Simulation summary

We ran HSE12 on Ni2B (001) [Pnma] (d_slab = 6.2 Å) and found that its calculated VBM–CBM gap is 0.0 eV. As measured, bulk Ni2B (I4/mcm) has a band gap of 0 eV (metallic, no gap). When Fe12Co3Ni [Pm-3m] is calculated with EAM (force field), the bulk modulus is 174 GPa. When V3Al [P4/mmm] is calculated with PET-OMat-S (machine-learned potential), the atomic volume is 14 A^3/atom. We ran DFT-HSE06 on the (100) surface of Ir4Al [I4/m] (9.0 Å film) (remark: doubtful: it includes the strain energy of another functional's geometry) and found that its surface energy is 3.3 J m⁻². When the neutral V_Zr defect (14-fold site) in Zr3RuFe2 [P4/mmm] (24 atoms per supercell, pure elements as reference) is calculated with PET-OMat-S (machine-learned potential), the defect formation energy is 3.9 eV. We ran DFT-r2SCAN on ordered PtTe1.5Se0.5 [Pmc21] and found that its D(E) averaged from about 0.4 eV below to about 0.4 eV above E_F is 0.356 states/eV per atom. When TiBi2 [Fddd] is calculated with DFT-r2SCAN, the atomic volume is 24 A^3/atom. When the (100) surface of RbSr2BiO5 [Immm] (4.2 Å film) is calculated with r2SCAN+D3(BJ), the electron affinity (EA) is 2.6 eV. When Zr2AgIn (110) [P4/mmm] (d_slab = 8.8 Å) is calculated with DFT-r2SCAN (remark: doubtful), the D(E) averaged from about 0.2 eV below to about 0.2 eV above E_F is 1.113 states/eV per atom. We ran DFT-r2SCAN on Co4PdNi (11-20) [P3m1] (d_slab = 7.6 Å) and found that its surface energy is 2.1 J m⁻². We ran mBEEF on the Y_Sr defect (17-fold site) in Sr3Mg3In8 [Immm] (11.1% Y doping) and found that its D(E) averaged from about 0.4 eV below to about 0.4 eV above E_F is 0.365 states/eV per atom. We ran r2SCAN+rVV10 on the neutral Sr_Al defect in SrAl2S4 [Cccm] (supercell size: 28 atoms) (remark: doubtful) and found that its net spin magnetic moment per cell is 0.500 μB and its largest local magnetic moment (spin contribution) is 0.170 μB. When a thin (110)-oriented layer of TiCoNiCu (thickness ≈ 8 Å, Mo substituted for the outermost Cu) is calculated with DFT-HSE06, the calculated VBM–CBM gap is 0.0 eV. We ran optB86b-vdW on VCr (111) [Fd-3m] (d_slab = 16.6 Å) and found that its electron work function is 4.2 eV. When a 2D slab of Pt3S2Te2Se2 is calculated with DFT-HSE06 (remark: doubtful: it includes the strain energy of another functional's geometry), the ΔE_mix vs. isostructural 2D Pt3S2Se4 and 2D Pt3S2Te4 is 6.747 meV per atom. When the W_Hf defect in Sc3HfPd4 [R-3m] (1/4 substitution) is calculated with rev-vdW-DF2, the D(E) averaged from about 0.4 eV below to about 0.4 eV above E_F is 0.796 states/eV per atom. We ran rev-vdW-DF2 on NbN [Pm-3m] and found that its D(E) averaged from about 0.4 eV below to about 0.4 eV above E_F is 0.727 states/eV per atom. We ran DFT-r2SCAN on LaTiGe [P4/nmm] (remark: doubtful) and found that its net magnetization is 0.1 μB per atom. We ran DFT-HSE06 on Nb2RhCo2 (100) [P4/mbm] (d_slab = 13.5 Å) and found that its D(E) averaged from about 0.2 eV below to about 0.2 eV above E_F is 0.546 states/eV per atom. When the neutral V_Si defect in K2SiH6 [Fm-3m] (supercell size: 36 atoms) is calculated with DFT-HSE06, the calculated largest eigenvalue gap in the neighborhood of the Fermi level is 3.030 eV and the calculated electronic gap between occupied and empty levels is 3.030 eV. When a neutral Ir vacancy (site 1 of 3) in V2Ru3Ir3 [Pm] (32-atom cell) is calculated with DFT-r2SCAN, the mean outward NN displacement Δr around the defect is -0.009 angstrom and the maximum host-atom displacement is 0.073 angstrom. When NiAgSe3 [C2/m] is calculated with DFT (LDA) (remark: doubtful: it includes the strain energy of another functional's geometry), the formation energy is -0.1 eV per atom. When In substituting for Zn (site 1 of 2) in Mg2Hg3Zn2Te7 [P1] (1 in 4) is calculated with r2SCAN+D3(BJ)-ATM, the calculated largest eigenvalue gap in the neighborhood of the Fermi level is 0.734 eV and the calculated electronic gap between occupied and empty levels is 0.000 eV. We ran DFT-PBEsol on a neutral Cu vacancy (next to 4 Cu and 6 Sn) in AuCu5Sn4 [P1] (30-atom cell, from the pure elements) and found that its defect formation energy is 0.2 eV. We ran r2SCAN+rVV10 on ordered Ta0.625Nb0.375Co [Cm] and found that its D(E) averaged from about 0.4 eV below to about 0.4 eV above E_F is 0.610 states/eV per atom. We ran HSEsol on V3PdCu (110) [I4mm] (d_slab = 4.2 Å) and found that its calculated VBM–CBM gap is 0.0 eV. We ran DFT-PBEsol on the Sn_Sb defect (site 3 of 5) in In2Ga4AsSb5 [P3m1] (1/15 substitution) (remark: doubtful) and found that its substitution energy is 0.6 eV. When SiC [P3m1] is calculated with DFT-HSE06, the calculated largest eigenvalue gap in the neighborhood of the Fermi level is 2.655 eV and the calculated electronic gap between occupied and empty levels is 2.655 eV. In the lab, SiC (6H, P63mc) shows a band gap of 2.86 eV (298 K, indirect). We ran DFT-PBEsol on a thin (110)-oriented layer of TiRuIrAl (thickness ≈ 11 Å, In substituted for the outermost Al) and found that its electron work function is 4.5 eV. When a thin (10-10)-oriented layer of TaW6 (roughly 10 Å in thickness, a {541} face of the cubic parent, outermost tungsten substituted with rhenium) is calculated with DFT-r2SCAN, the electron work function is 4.6 eV. When CdAlAsSe (11-20) [R3m] (d_slab = 8.2 Å) is calculated with PBEsol+D3(BJ), the E_vac − E_VBM is 5.6 eV. When the neutral V_Hf defect in Hf2RuZn [P4/mmm] (supercell size: 32 atoms) is calculated with DFT-r2SCAN, the D(E) averaged from about 0.4 eV below to about 0.4 eV above E_F is 0.437 states/eV per atom.